Simulation summary

Crystal	System	Theory	Remark	Result
α-cristobalite SiO2(101) with a single-silanol surface concentration of 4.9 × 10¹⁴ cm⁻²	reaction Zn-O-H* + SiH(NMe2)3 → Zn-O-SiH(NMe2)2* + HNMe2 (next cycle's ligand exchange; following O-H* + ZnMe2 → O-ZnMe* + CH4 and then O-ZnMe* + H2O → O-Zn(OH)* + CH4; the grafted Zn is bonded to one O and one OH of the surface), cell area 1.63 nm²	RPBE//r²SCAN+rVV10	r2SCAN+rVV10 missed its lab check on barriers; a higher saddle may lie on the way; other bonds change too; the barrier may be largely the molecule's release from another site; the reference surface relaxed to a lower form	reaction barrier with respect to the adsorbed initial state 0.27 eV; effective barrier with desorption included (largest climb from any state to a later one along the reaction path) 0.44 eV
clean buckled-dimer Ge(100)-p(2×2)	reaction AlCl3 → AlCl2* + Cl* (dissociative adsorption), 1.28 nm² supercell	r²SCAN+rVV10	this method missed its lab check on barriers; the saddle may be that of another motion	energy barrier measured from the adsorbed state 0.55 eV; energy of the transition state above the separated reactants -1.23 eV; energy barrier of the reverse step 0.04 eV; overall kinetic barrier (largest cumulative energy climb between any state and a later one) 0.55 eV